| compound | symmetry | case | theory | remark | result |
|---|---|---|---|---|---|
| rhodium aluminide (RhAl) | Pm3̄m, #221 | randomly placed interstitial O atoms, 6.1 per 100 lattice sites, atoms at rest, averaged over directions | PBEsol + Kubo-Greenwood | not checked against measurements | residual (zero-temperature) resistivity 185 μΩ-cm; residual resistivity per unit defect concentration 30 μΩ cm per % of sites |
| ruthenium aluminide (RuAl) | Pm3̄m, #221 | randomly placed interstitial N atoms, 2.8 per 100 lattice sites, atoms at rest, averaged over directions | PBEsol + Kubo-Greenwood | not checked against measurements | residual (zero-temperature) resistivity 11.2 μΩ-cm; residual resistivity per unit defect concentration 4.0 μΩ cm per % of sites |
| lithium aluminide (LiAl) | Fd3̄m, #227 | randomly placed Al atoms on Li sites, 6.2 per 100 lattice sites, or 12% of the Li sites, atoms at rest, averaged over directions | LDA + Kubo-Greenwood on PBEsol geometries | not checked against measurements; over 15% unsure, as the sampled cells differ; a cell changed shape, which a film might not allow | residual (zero-temperature) resistivity 71.0 μΩ-cm; residual resistivity per unit defect concentration 11 μΩ cm per % of sites |
| vanadium disilicide (VSi₂) | P6₂22, #180 | randomly placed Si vacancies, 12.2 per 100 lattice sites, or 18% of the Si sites, atoms at rest, averaged over directions | r2SCAN + Kubo-Greenwood on PBEsol geometries | not checked against measurements; the host has few or slow carriers, so it may be off severalfold; the lattice partly rebuilt itself on relaxing; a cell changed shape, which a film might not allow | residual (zero-temperature) resistivity 215 μΩ-cm; residual resistivity per unit defect concentration 18 μΩ cm per % of sites |
| Al₅W | P6₃22, #182 | randomly placed Al vacancies, 6.2 per 100 lattice sites, or 8% of the Al sites, atoms at rest, averaged over directions | PBEsol + Kubo-Greenwood | not checked against measurements; many defects may have changed form on relaxing | residual (zero-temperature) resistivity 140 μΩ-cm; residual resistivity per unit defect concentration 22 μΩ cm per % of sites |
| a-Al₃Li | - | melt-quenched, atoms at rest | PBEsol + Kubo-Greenwood | the same calculation in r2SCAN missed its lab check on glasses; a learned potential made the glass | ρ(T → 0) 45.4 μΩ-cm |
| nickel monosilicide (NiSi) | Pnma, #62 | antisite disorder, long-range order parameter 0.75, where 1 is ordered and 0 random, atoms at rest, averaged over directions | r2SCAN + Kubo-Greenwood on PBEsol geometries | not checked against measurements; the lattice partly rebuilt itself on relaxing; a cell changed shape, which a film might not allow; not fully relaxed | residual (zero-temperature) resistivity 109 μΩ-cm |
| nickel monoaluminide (NiAl) | Pm3̄m, #221 | randomly placed interstitial C atoms, 6.1 per 100 lattice sites, begun on the site that a learned potential chose, atoms at rest, averaged over directions | PBEsol + Kubo-Greenwood | not checked against measurements; the interstitials may not be on their most stable site; another site could change it twofold or more; many interstitials left their starting site | residual (zero-temperature) resistivity 86.8 μΩ-cm; residual resistivity per unit defect concentration 14 μΩ cm per % of sites |
| tantalum trialuminide (Al₃Ta) | I4/mmm, #139 | randomly placed Ta vacancies, D022 structure, 6.2 per 100 lattice sites, or 25% of the Ta sites, atoms at rest, averaged over directions | PBEsol + Kubo-Greenwood | not checked against measurements; the true value may be far higher, owing to localization; the host has few or slow carriers, so it may be off severalfold; spin-orbit coupling, which is left out, would probably raise it | residual (zero-temperature) resistivity 290 μΩ-cm; residual resistivity per unit defect concentration 46 μΩ cm per % of sites |
| Al3Sc | Pm-3m | randomly placed interstitial O atoms, 2.9 per 100 lattice sites, atoms at rest, averaged over directions | LDA + Kubo-Greenwood on PBEsol geometries | not checked against measurements | residual (zero-temperature) resistivity 43.5 μΩ-cm; residual resistivity per unit defect concentration 15 μΩ cm per % of sites |
| Al4Ca | I4/mmm | randomly placed Al vacancies, 6.0 per 100 lattice sites, or 8% of the Al sites, atoms at rest, averaged over directions | PBEsol + Kubo-Greenwood | not checked against measurements; the lattice partly rebuilt itself on relaxing; a cell changed shape, which a film might not allow | residual (zero-temperature) resistivity 60.3 μΩ-cm; residual resistivity per unit defect concentration 10 μΩ cm per % of sites |
| zirconium disilicide (ZrSi₂) | Cmcm, #63 | randomly placed Zr vacancies, 2.9 per 100 lattice sites, or 9% of the Zr sites, atoms at rest, averaged over directions | r2SCAN + Kubo-Greenwood on PBEsol geometries | not checked against measurements | residual (zero-temperature) resistivity 122 μΩ-cm; residual resistivity per unit defect concentration 41 μΩ cm per % of sites |
| W2N | I41/amd | randomly placed Cl atoms on N sites, 12.0 per 100 lattice sites, or 36% of the N sites, atoms at rest, averaged over directions | PBEsol + Kubo-Greenwood | not checked against measurements; the lattice partly rebuilt itself on relaxing; a cell changed shape, which a film might not allow; not fully relaxed | residual (zero-temperature) resistivity 187 μΩ-cm; residual resistivity per unit defect concentration 16 μΩ cm per % of sites |
| titanium aluminide (TiAl) | P4/mmm, #123 | randomly placed Ti atoms on Al sites, 11.8 per 100 lattice sites, or 24% of the Al sites, atoms at rest, averaged over directions | r2SCAN + Kubo-Greenwood on PBEsol geometries | not checked against measurements | residual (zero-temperature) resistivity 127 μΩ-cm; residual resistivity per unit defect concentration 11 μΩ cm per % of sites |
| Al₃Ru₂ | I4/mmm, #139 | randomly placed Al atoms on Ru sites, 3.0 per 100 lattice sites, or 8% of the Ru sites, atoms at rest, averaged over directions | LDA + Kubo-Greenwood on PBEsol geometries | not checked against measurements; over 15% unsure, as the sampled cells differ | residual (zero-temperature) resistivity 101 μΩ-cm; residual resistivity per unit defect concentration 34 μΩ cm per % of sites |
| a-Mo₇₂N₁₈O₁₀ | - | melt-quenched, atoms at rest | LDA + Kubo-Greenwood on PBEsol geometries | the same calculation in r2SCAN missed its lab check on glasses; a learned potential made the glass | ρ(T → 0) 147 μΩ-cm |
| platinum silicide (PtSi) | Pnma, #62 | randomly placed interstitial O atoms, 3.0 per 100 lattice sites, atoms at rest, averaged over directions | PBEsol + Kubo-Greenwood | not checked against measurements; the perfect host distorts too; part may come from the host's own distortion; many defects may have changed form on relaxing | residual (zero-temperature) resistivity 112 μΩ-cm; residual resistivity per unit defect concentration 37 μΩ cm per % of sites |
| copper dialuminide (CuAl₂) | I4/mcm, #140 | randomly placed interstitial O atoms, 6.2 per 100 lattice sites, atoms at rest, averaged over directions | PBEsol + Kubo-Greenwood | not checked against measurements | residual (zero-temperature) resistivity 40.3 μΩ-cm; residual resistivity per unit defect concentration 6.5 μΩ cm per % of sites |
| Mo2N | I41/amd | randomly placed Al atoms on Mo sites, 3.1 per 100 lattice sites, or 5% of the Mo sites, atoms at rest, averaged over directions | r2SCAN + Kubo-Greenwood on PBEsol geometries | not checked against measurements; the perfect host distorts too; even the perfect host changes shape in PBEsol, so it may not keep this structure | residual (zero-temperature) resistivity 72.8 μΩ-cm; residual resistivity per unit defect concentration 23 μΩ cm per % of sites |
| Pd2Al3 | P-3m1 | antisite disorder, long-range order parameter 0.75, where 1 is ordered and 0 random, atoms at rest, averaged over directions | LDA + Kubo-Greenwood on PBEsol geometries | not checked against measurements | residual (zero-temperature) resistivity 63.8 μΩ-cm |
| a-Ru₃₅Al₆₅ | - | melt-quenched, atoms at rest | r2SCAN + Kubo-Greenwood on PBEsol geometries | this method missed its lab check on glasses; the true value may be far higher, owing to localization; one sample is partly crystalline; a learned potential made the glass | ρ(T → 0) 349 μΩ-cm |
| TiSi | Pnma | randomly placed Si vacancies, 12.0 per 100 lattice sites, or 24% of the Si sites, atoms at rest, averaged over directions | PBEsol + Kubo-Greenwood | not checked against measurements; may be somewhat high, as the method gives the perfect crystal a resistivity too; the host has few or slow carriers, so it may be off severalfold; the lattice partly rebuilt itself on relaxing; a cell changed shape, which a film might not allow; not fully relaxed | residual (zero-temperature) resistivity 179 μΩ-cm; residual resistivity per unit defect concentration 15 μΩ cm per % of sites |
| AlHf | Cmcm, #63 | randomly placed Hf vacancies, 6.2 per 100 lattice sites, or 12% of the Hf sites, atoms at rest, averaged over directions | LDA + Kubo-Greenwood on PBEsol geometries | not checked against measurements | residual (zero-temperature) resistivity 140 μΩ-cm; residual resistivity per unit defect concentration 22 μΩ cm per % of sites |
| molybdenum disilicide (MoSi₂) | I4/mmm, #139 | randomly placed Mo vacancies, 12.2 per 100 lattice sites, or 37% of the Mo sites, atoms at rest, averaged over directions | PBEsol + Kubo-Greenwood | not checked against measurements; the true value may be far higher, owing to localization; the host has few or slow carriers, so it may be off severalfold; many defects may have changed form on relaxing | residual (zero-temperature) resistivity 413 μΩ-cm; residual resistivity per unit defect concentration 34 μΩ cm per % of sites |